DFT results

According to HSE, MgICl in C2/m has a calculated band gap of 4.7 eV.